Simulation summary

Q: What does r²SCAN give for MgZrGe in P4/nmm, No. 129?
A: The crystal density is 5.45 g/cm³, the decomposition energy (negative if stable) is 69 meV per atom, the cohesive energy is 4.31 eV atom⁻¹ and the electronic density of states at the Fermi level N(E_F) is 0.36 per eV per atom.